Rh2Te2BrCl (space group Cm) was studied in r2SCAN+rVV10, where its electron effective mass parallel to the layers equals 0.43 m₀, its electron DOS effective mass equals 1.6 m₀, its electron effective density of states (Nc) at 300 K equals 5e+19 cm^-3, its splitting between the lowest and second-lowest conduction bands equals 0.42 eV, its m<sub>h</sub> equals 1.3 m₀ and its m<sub>h</sub>* (∥ layers) equals 1.8 m₀.